Computed values

compound	symmetry	system	theory	κC/(κP + κC) at 200 K (phonon BTE, ML potential) [%]	four-phonon scattering fraction for heat-carrying phonons at 200 K (BTE, MLIP) [%]	κ-weighted median phonon MFP (MLIP, BTE, 200 K) [nm]
Cs2BaCeO4	C2/m	temperature: 200	Boltzmann equation in PET-OMat, on a structure that the potential relaxed and DFT didn't	9	9	11.9